First-principles data

We ran MACE-MPA-0 (machine-learned potential) on the (110) face of tetragonal Pb3SnSe4 [P4/mmm, tetragonal] (slab thickness = 12.1 Å) and found that its γ_surf is 0.13 J m-2.
We ran DFT (r2SCAN) on the (100) face of tetragonal Sr2CuGaO3S [P4/nmm, tetragonal] (slab thickness = 9.6 Å) and found that its γ_surf is 1.01 J m-2.
We ran MACE-MPA-0 (machine-learned potential) on the (010) face of orthorhombic TiNi2CuAl2 [Amm2, orthorhombic] (slab thickness = 6.3 Å) and found that its γ_surf is 1.50 J m-2.
When the (100) face of orthorhombic GeSiCSn [Pmm2, orthorhombic] (slab thickness = 16.2 Å) is calculated with DFT (PBEsol), the γ_surf is 0.59 J m-2.
When the (110) face of tetragonal SrPdTe [I41md, tetragonal] (slab thickness = 18.8 Å) is calculated with r²SCAN+rVV10, the γ_surf is 0.71 J m-2.
We ran hybrid DFT (HSE06) on the (100) face of orthorhombic potassium silver trifluoride [Pnma, orthorhombic] (slab thickness = 6.2 Å) (remark: doubtful: it includes the strain energy of another functional's geometry) and found that its γ_surf is 0.10 J m-2.
We ran DFT (LDA) on the (110) surface of ZrNi2Sn [Fm-3m] (4.4 Å film) and found that its γ_surf is 1.94 J m-2.
When the (100) surface of RbKBi2O4 [C2] (16.3 Å film) is calculated with SevenNet-0 (machine-learned potential), the γ_surf is 0.37 J m-2.